At the HSE06 level, a C atom (bonded to 1 O at 1.53 Å and 3 Si at 1.89 to 1.92 Å; 2.2 Å from the defect's centre; 1.1 Å into the 4H-SiC from the interface) at interstitial H (charge +1; 0.5 Å into the amorphous SiO2 from the interface) in a stack of SiO₂/4H-SiC(11̄00) (remark: one small model of the interface) shows a ground-state C partial charge from intrinsic atomic orbitals of -0.60 e.